CaMg5Sn6, (010) slab, thickness ≈ 14 Å, indexed as {110} in the underlying tetragonal cell, Zn substituted for the outermost Mg; HSE03; calculated electronic band gap: 0.00 eV
HfPtPd2 (space group I4/mmm, tetragonal), (100) surface, t_film = 9.9 Å; rev-vdW-DF2; calculated electronic band gap: 0.00 eV
B8 MgTe, (11-20) surface, t_film = 12.5 Å; HSE12s; calculated electronic band gap: 2.28 eV; vs experimental value: bulk MgTe (phase not stated): band gap 3.5 eV (approximate value)
Nb3B2 (space group P4/mbm, tetragonal); r²SCAN+SOC; calculated electronic band gap: 0.00 eV; vs experimental value: band gap 0 eV (metallic, no gap)
LiScI4 (space group C2/m, monoclinic); TM; calculated electronic band gap: 1.68 eV
RuCuAl2 (space group Fm-3m, cubic), (110) surface, t_film = 6.3 Å; HSE; calculated electronic band gap: 0.00 eV
ScInGaAlO6 (space group R3); GGA-PBEsol; calculated electronic band gap: 2.70 eV
Ag7Cu2 (space group P-1, triclinic), (010) surface, t_film = 9.6 Å; HSE; calculated electronic band gap: 0.00 eV
BaSn5Te6 (space group C2/m, monoclinic), (010) surface, t_film = 6.8 Å; rev-vdW-DF2; calculated electronic band gap: 0.00 eV
Li2MgTiO4 (space group I-4m2); SOGGA; calculated electronic band gap: 1.92 eV
TiTaSnTe6 (space group P1); HISS; calculated electronic band gap: 0.00 eV
Be2HgZnTe4 (space group P3m1, trigonal); HISS; calculated electronic band gap: 1.83 eV
Ta3W4Mo2 (space group P-3m1, trigonal); r²SCAN+SOC; calculated electronic band gap: 0.00 eV
GaAl3As3Sb (space group P3m1), (11-20) surface, 6.1 Å film; GGA-PBEsol; calculated electronic band gap: 0.59 eV
Ta3Nb4Mn (space group P4/mmm, tetragonal), (110) surface, t_film = 9.1 Å; HSE; calculated electronic band gap: 0.00 eV
TiIr (space group Cmcm, orthorhombic), (010) surface, t_film = 8.2 Å; r²SCAN+SOC; calculated electronic band gap: 0.00 eV; vs experimental value: bulk TiIr (phase not stated): band gap 0 eV (a metal, no gap)